Within rev-vdW-DF2, the band of the N-C stretch of CH2 bonded to C and N (mixed with the N-C stretch of CH3 bonded to N; one mode per cell) at the reacting site before the step O-Hf(NEtMe)(OH)2* + H2O → O-Hf(OH)3* + HNEtMe (earlier: Hf(NEtMe)4 binds at O-H and loses NEtMe as HNEtMe, then H2O replaces the grafted group's NEtMe with OH, releasing HNEtMe (twice)) on α-cristobalite SiO2(101) with 4.9 single silanols per nm² (1.6 nm² cell) (remark: not checked against measurements) is found to have an infrared band strength per cell for out-of-plane polarisation of 12 km/mol.
An S atom (bonded to H and C, and to Si of the surface) of intact adsorbed EtSH on bare Si<sub>0.5</sub>Ge<sub>0.5</sub>(100) in the p(2×2) buckled-dimer reconstruction (0.82 nm⁻² coverage) was studied in PBEsol ΔSCF on r2SCAN+rVV10 geometries (remark: not checked against measurements; one random arrangement of the alloy), where its ΔE<sub>B</sub>(S 2p3/2) relative to S bound to H and C in C₂H₅SH(g) equals -0.26 eV.
Brittle cleavage parallel to the (10-11) crystallographic plane of LiTaO<sub>3</sub> (R3c) (corrugated cut in the LiNbO<sub>3</sub>-type structure, halves interpenetrating by 0.60 Å, O the outermost species on both sides) was studied in r2SCAN meta-GGA (remark: this cut was chosen for its relaxed work, and a flat one may break fewer bonds), where its energy per unit area to pull the two half-crystals rigidly apart by 1.05 Å equals 2.960 J/m2, its energy per unit area to pull the two half-crystals rigidly apart by 1.4 Å equals 3.912 J/m2, its energy per unit area to pull the two half-crystals rigidly apart by 1.9 Å equals 4.839 J/m2, its energy per unit area to pull the two half-crystals rigidly apart by 2.6 Å equals 5.510 J/m2 and its energy per unit area to pull the two half-crystals rigidly apart by 3.6 Å equals 5.854 J/m2.
An F atom (bonded to 3 Mo of the surface; one of 2 alike) of reacted ClF3 (split into Cl (on Mo) and 3 × F (on Mo)) on Mo(110), with half a layer of O in threefold hollows (2×1) (coverage 0.89 per nm²) was studied in PBEsol ΔSCF on r2SCAN+rVV10 geometries (remark: its lab check passed, but had no case like this; other products may be lower), where its F 1s core-level binding energy (CLBE, Fermi-level reference, aligned to one measured peak) equals 684.62 eV.
The point defect K<sub>Al</sub> in w-AlN (total magnetic moment 1 μB for q = -1 and 0 μB for q = -2) was studied in r2SCAN meta-GGA (remark: such values missed their lab check), where its reorganization energy in charge state -1, from the optimized geometry of charge state -2 equals 0.50 eV, its mean number of phonons emitted (Huang–Rhys factor) on relaxing in charge state -1 from the charge -2 geometry equals 11, its effective mode energy in charge state -1, one-dimensional -1/-2 configuration coordinate equals 34 meV, its reorganization energy in charge state -2, from the optimized geometry of charge state -1 equals 0.80 eV, its mean number of phonons emitted (Huang–Rhys factor) on relaxing in charge state -2 from the charge -1 geometry equals 17 and its effective mode energy in charge state -2, one-dimensional -1/-2 configuration coordinate equals 40 meV.
Within PBEsol ΔSCF on HSE06 geometries, an O atom (bonded to 2 Ga at 1.79 to 1.93 Å and 1 In at 2.15 Å; 4.6 Å from the defect's centre; 4.6 Å into the amorphous InGa3Zn2O8 from the interface) at an O vacancy (charge 0; 6.5 Å into the amorphous InGa3Zn2O8 from the interface) in a stack of amorphous Al2O3 on amorphous InGa3Zn2O8 (remark: atoms' shifts narrowly missed their lab check; one small model of the interface; not converged with the cell's size) is found to have an O 1s CLS vs. the same atom with the defect absent of -0.12 eV and an initial-state O 1s binding energy shift relative to the same atom in the defect-free structure of -0.25 eV.
Within r2SCAN meta-GGA, an O atom (bonded to 2 Ga and 2 Zn; 3.03 Å from the defect) at an O vacancy holding one H (charge -1; as H on metal; the missing O was bonded to 2 In and 2 Zn; nearest metals Zn at 1.7 Å, In at 1.8 Å, Zn at 2.0 Å, In at 2.4 Å and In at 3.5 Å) in amorphous In-Ga-Zn oxide (In:Ga:Zn = 2:1:3) (remark: such values missed their lab check; a learned potential made the glass; it may ionize in a larger cell; metals trap two of the electrons, and in HSE06 such forms are almost never as stable as charge +1) is found to have an electric quadrupole coupling constant C_Q of the O-17 nucleus of 4.38 MHz and an asymmetry parameter η of the electric field gradient tensor of 0.19.
Within ωB97M-V/SMD//B3LYP-D4, the breaking of the Sc-O bond in a cluster model of Sc<sub>2</sub>O<sub>3</sub>, Sc(OH)<sub>2</sub>(H<sub>2</sub>O)-OSc(OH)<sub>2</sub>(H<sub>2</sub>O), on reaction with HF in the aqueous phase (3 added explicit waters, c(etchant) = 1 mol/L, via initial addition of the new group to the metal) (remark: this method missed its lab check; includes the metal's uptake of water; the metal may hold too few waters; forms with a further bridge, which can be much lower, were left out) is found to have a Gibbs free energy of association of the separated reactants into the reactant complex at 25 °C of -93.3 kJ mol⁻¹, a Gibbs energy of activation Δ‡G for TS1 measured from the isolated reactants (formation of the Sc-F bond, 25 °C) of -75.2 kJ mol⁻¹, a Gibbs free energy change from the separated reactants to the bond-intact intermediate bearing a new non-water ligand on the metal center at 25 °C of -129.9 kJ mol⁻¹ and a ΔG<sub>TS2</sub> relative to the free reactants (Sc-O breaking, T = 25 °C) of -87.0 kJ mol⁻¹.
Within HSE06 hybrid DFT, La on Hf's site next to Si on Hf's site in HfSiO4 (I41/amd) (in its lowest form at each charge) (remark: the pair may not be bound; not checked against measurements) is found to have a lowest diagonal component of the elastic dipole tensor in its principal axes, for charge state -3 and a Fermi level at the valence band edge (positive if it swells the crystal) of 39.0 eV, an intermediate principal value of the elastic dipole tensor (positive = expansive) for charge state -3, Fermi level at the VBM of 42.8 eV and a largest eigenvalue of the defect force-dipole tensor at charge -3, with the Fermi level at the valence band edge (positive when the defect expands the lattice) of 47.2 eV.
the reaction Ru(C2H5)Cp(CO)2* → Ru(C2H4)Cp(CO)2* + H* on C<sub>2</sub>H<sub>5</sub>-precovered Ru(10-15) (4.1 nm⁻²) (surface cell area 1.69 nm²) was studied in harmonic transition-state theory on optB88-vdW//rev-vdW-DF2 (remark: the same calculation in rev-vdW-DF2 missed its lab check on clean surfaces' barriers; any barrier to entering the layer is left out; may be too fast, as any rise to the separated fragments isn't counted), where its log10 of the reactive uptake coefficient at 300 °C, excluding site blocking by the layer equals 0.0.
The reaction OH(surface) + HCl(g) → Cl(surface) + H2O(g) on Si(111), with one OH on each top Si atom, after replacing 0.9 OH per nm² by Cl (1.15 nm² cell) was studied in HSE06//r2SCAN+rVV10 (remark: r2SCAN+rVV10 missed its lab check on metals), where its average ΔE of reaction over the coverage range from zero to the present coverage equals -0.18 eV.
Within r2SCAN+rVV10, Ca,Nb-codoped polar orthorhombic ZrO<sub>2</sub> (Pca2₁) with 6.25% Ca and 12.5% Nb on the cation sites (mechanically free, single SQS configuration Zr<sub>26</sub>Nb<sub>4</sub>Ca<sub>2</sub>O<sub>64</sub>, uniform polarization flip, spacer layers turn polar and polar layers turn into spacers) is found to have a cell volume per cation at the saddle point of 34.02 Å³ and a calculated band gap (at the transition state) of 3.5 eV.
Within r2SCAN+rVV10, Ge on Te's site in rhombohedral Bi2Te3 (R-3m) (on the 6c site with 3 Bi + 2 Te neighbours at a mean 3.36 Å) is found to have a QTAIM charge of the Ge atom with the defect in the +4 charge state of 0.39 e and a QTAIM charge of the Ge atom with the defect in the -2 charge state of -0.15 e.
Migration of the Zn interstitial in zincblende AlAs (F-43m) (path: the lowest for long-range travel, charge 0) was studied in HSE06 hybrid DFT (remark: a rival form or path lies close; not checked against measurements), where its minimum eigenvalue of ΔP<sub>ij</sub> = P<sub>ij</sub>(saddle) − ⟨P<sub>ij</sub>(ground state)⟩, averaged over orientations, P being the elastic dipole tensor (positive for expansion) equals -6.7 eV, its second-largest eigenvalue of the migration dipole tensor P<sub>sad</sub> − ⟨P<sub>gs</sub>⟩, ground state averaged over its orientations, positive sign for dilation equals 5.6 eV and its largest principal value of the saddle-point elastic dipole tensor relative to the orientationally averaged ground-state dipole tensor (positive for lattice expansion) equals 5.6 eV.
Within r2SCAN ΔSCF on r2SCAN+rVV10 geometries, a C atom (in C4H10NSi; bonded to 3 H and C; one of 2 alike) of reacted SiH3(NEt2) (split into C4H10NSi (on Rh) and 3 × H (on Rh)) on clean Rh(111) (1.01 nm⁻² coverage) (remark: not checked against measurements; other products may be lower; the hole is probably overscreened in this small cell; a charge-transfer final state, so the main line may lie higher) is found to have a core-level C 1s binding-energy shift (relative to C bonded to 3 H and C in gaseous SiH3(NEt2), after adding the adsorbate-free surface's work function) of -0.73 eV and a final-state (screening) part of the C 1s shift (relative to C bonded to 3 H and C in gaseous SiH3(NEt2), after adding the adsorbate-free surface's work function) of -1.58 eV.
Hf(HI)NI3 adsorbed on Hf/N-terminated HfN(100) was studied in rev-vdW-DF2 (remark: this method missed its lab check), where its formation energy referenced to solid Hf and gas-phase HI, NH<sub>3</sub> and H<sub>2</sub> equals -8.71 eV.
the reaction Si(CH3)2(N(C(CH3)(NCH3))(CH3))* → Me-amd* + Si(CH3)2* on Co(0001) (Me-amd: N,N'-dimethylacetamidinate) was studied in r2SCAN+rVV10//rev-vdW-DF2 (remark: the same calculation in rev-vdW-DF2 missed its lab check), where its forward activation barrier from the adsorbed reactant equals 0.36 eV.
Mn on Zr's site in monoclinic ZrO2 (P21/c) (net spin 1 μB at charge +2 and 2 μB at charge +1) was studied in HSE06 hybrid DFT (remark: the spin is unsure; may be a broken-symmetry spin state; a real capture probably passes through an excited state; the host also self-traps holes; such barriers missed their lab check, and real ones can be far lower), where its classical hole trapping barrier from configuration-coordinate potential energy curves, defect charge +1 before capture equals 0.08 eV and its Marcus activation energy for hole capture by the defect in charge state +1 equals 0.08 eV.
Within r2SCAN ΔSCF on r2SCAN+rVV10 geometries, a Si atom (bonded to 2 Cl, and to N and Ti of the surface) of intact adsorbed SiCl2 on clean TiN(100) surface (0.86 nm⁻² coverage) (remark: its lab check passed, but had no case like this) is found to have a Si 2p3/2 core-level binding energy (CLBE, Fermi-level reference, aligned to one measured peak) of 101.18 eV.
Within rev-vdW-DF2, the reaction ScCp2Cl* + SiH3* → ScCp2* + SiH3Cl* on Sc/Si-terminated ScSi(010) (axes c < a < b) (remark: this method missed its lab check) is found to have an energy barrier measured from the isolated adsorbed reactants of 1.56 eV.
Al on Ga's site next to Mn on Ga's site in wurtzite GaN (P63mc) (charge +1, spin 3/2, about C1 symmetry, nucleus: Ga with 4 N at 1.93 to 2.00 Å, 3.19 Å from the atom with the most spin) was studied in HSE06 hybrid DFT (remark: the isotropic part lacks core polarization), where its gallium-69 hyperfine parameter along the principal axis of weakest coupling equals 21.7 MHz, its ⁶⁹Ga principal hyperfine coupling constant (second largest in magnitude) equals 22.0 MHz and its largest-magnitude principal value of the ⁶⁹Ga hyperfine tensor equals 26.2 MHz.
An N atom (in C6H19N3OTa; bonded to 2 C and Ta, and to Hf of the surface) of the adsorbed product of the step O-Ta(NMe2)4* + H2O → O-Ta(NMe2)3(OH)* + HNMe2 (earlier: Ta(NMe2)5 binds at O-H and loses NMe2 as HNMe2) on HfO<sub>2</sub>(-111) (monoclinic, hydroxylated, 2.3 terminal OH nm⁻² + 2.3 bridging OH nm⁻²) (0.76 nm⁻² coverage) was studied in r2SCAN+rVV10 (remark: the product may have lower forms), where its bond distance R(N–C) equals 1.47 angstrom, its bond distance R(N–Ta) equals 2.18 angstrom, its N(adsorbate)-Hf(surface) bond distance equals 2.33 angstrom and its vertical position with respect to the top non-H surface atom prior to adsorption equals 0.7 angstrom.
Within TASK, an O vacancy with added 2 H near the interface of SiO2 on Si(001) (model 3) (5.6 Å from interface 1 on the amorphous SiO<sub>2</sub> side) (remark: one site in one model; one charge is only metastable; the passivant doesn't stay bonded at the defect; includes a wider rearrangement of the stack; its rebonding leaves an atom further out short of a bond; the defect moves or rebonds away from this site; its depth differs with its charge; the same calculation in HSE06 missed its lab check) is found to have a +3/+2 CTL with respect to the VBM of Si of -4.10 eV.
Ar trapped at a vacancy of Ti in TiAl (P4/mmm) (Ar next to 4 Ti and 8 Al) was studied in PBEsol on rescaled r2SCAN geometries (remark: not checked against measurements; run without spin, though r2SCAN would give the crystal moments), where its interstitial Ar–vacancy binding energy without zero-point correction (positive = attractive) equals 3.88 eV and its trapping energy of interstitial argon at the vacancy (positive if trapping is favourable, including r2SCAN zero-point energy) equals 3.90 eV.
Within r2SCAN with a full core hole, an O atom (neighbours Zn at 1.99 Å (which has 4 O), Zn at 2.03 Å (4 O), Zn at 2.05 Å (4 O), In at 2.11 Å (5 O)) in amorphous oxide with a metal composition of In:Ga:Zn = 1:3:2 (non-defective cell, melt-quench realization 5, spectrum broadened by 1 eV, photon energies calibrated using the experimental ZnO peak) (remark: not checked against measurements; a learned potential made the glass) is found to have a maximum cross-section σ<sub>max</sub> of the 1st of 3 O K-edge absorption peaks of 0.92 Mb, a σ<sub>peak</sub> (O K-edge, 2nd of 3 peaks) of 0.93 Mb and an O K-edge absorption cross section at the 3rd of 3 peaks of 0.42 Mb.
one Ga atom on a substrate-free 1T-SnS<sub>2</sub> single layer with an isolated S vacancy in the upper atomic plane of S was studied in RPBE on r2SCAN+rVV10 geometries (remark: the same calculation in r2SCAN+rVV10 missed its lab check; a lower state that displaces an atom of the sheet isn't counted), where its adsorption energy at the most stable site, relative to the isolated atom (positive = bound) equals 2.18 eV and its most favourable site energy, adatom on the perfect sheet taken as zero equals -0.33 eV.
Within harmonic transition-state theory on RPBE//rev-vdW-DF2, the reaction WH2(cyclo[CCHCHCHCH])(Cp)* → WH2(Cp)* + cyclo[CCHCHCHCH]* on W(110) (remark: an adsorbate's ring lies on the surface, and has nearly left its metal) is found to have a log10(k<sub>1</sub>/s⁻¹), forward step, T = 200 °C of 3.5, a log10(k<sub>1</sub>/s⁻¹), forward step, T = 300 °C of 5.3 and a log10(k<sub>1</sub>/s⁻¹), forward step, T = 400 °C of 6.5.
Within HISS, interstitial oxygen near the interface of SiO<sub>2</sub> with Si<sub>0.75</sub>Ge<sub>0.25</sub>(110) pseudomorphically strained to Si (Si<sub>0.75</sub>Ge<sub>0.25</sub> side of interface 1, 0.3 Å in, coordinated by 2 Si when charged 0 and by 2 Si when charged -2) (remark: one site in one model; one charge is only metastable; the same calculation in HSE06 missed its lab check) is found to have a thermodynamic charge-state transition energy (0/-2) from the valence band top of Si<sub>0.75</sub>Ge<sub>0.25</sub> of 2.88 eV.
Y on La's site next to a vacancy of O in hexagonal La2O3 (P-3m1) (charge -1, spin 1/2, on the O site with 6 La at a mean 2.73 Å, about C1 symmetry, nucleus: O with 1 Y at 2.29 Å and 3 La at 2.31 to 2.35 Å, 4.56 Å from the atom with the most spin) was studied in r2SCAN on HSE06 geometries (remark: this charge is never the stable one; the defect's images may have set the spin's place), where its ¹⁷O C<sub>Q</sub> equals 0.84 MHz and its spin-up minus spin-down electron count in the atom's Voronoi cell equals 0.059 electrons.
Within r2SCAN meta-GGA, Ir on Ta's site in amorphous TaC (mean over sites) (remark: not checked against measurements; a learned potential made the glass; some hops don't start from their lowest state; some hops differ from the host atom's; only 2 sites gave a value; sites were chosen for an easy hop of the host's atom) is found to have an E<sub>b</sub>(solute–V_Ta), neighbouring pair, positive for attraction of -0.32 eV and a relative activation energy for vacancy hopping vs Ta (barrier difference less binding) of -0.61 eV.
A Ga atom (with a share of the trapped electrons; neighbours O at 1.89, 1.94 and 2.01 Å; nearest metal Zn at 2.47 Å; 1.8 Å from the defect) at an O vacancy holding one H (charge -1; as H on metal; the missing O was bonded to 1 In, 1 Ga and 1 Zn; nearest metals Zn at 1.5 Å, Ga at 1.8 Å, In at 2.0 Å, Ga at 2.7 Å and Zn at 3.5 Å) in amorphous oxide with a metal composition of In:Ga:Zn = 2:1:1 was studied in HSE06 ΔSCF on r2SCAN geometries (remark: not checked against measurements; a learned potential made the glass; the structure isn't a minimum in HSE06; it may ionize in a larger cell; metals trap two of the electrons, and in HSE06 such forms are almost never as stable as charge +1; without the cell's charged background, about 0.2 eV higher per unit of positive charge), where its Ga 2p BE shift vs. mean Ga BE of the defect-free film equals -0.42 eV.
the intermediate state in Zr-O bond cleavage by H<sub>3</sub>PO<sub>4</sub>(aq) in ZrO<sub>2</sub> modeled as the cluster Zr(OH)<sub>3</sub>-OZr(OH)<sub>3</sub> (6 further explicit waters, etchant at 1 mol/L, a path on which the metal first binds the new group; at this point: with the bond whole and a new group other than water on the metal) was studied in ωB97M-V/SMD//B3LYP-D4, where its Wiberg bond index of the Zr–O bond to the leaving group equals 0.46, its net atomic charge of the zirconium centre from intrinsic atomic orbitals equals 1.75 e and its IAO-derived partial atomic charge on the O being displaced equals -0.83 e.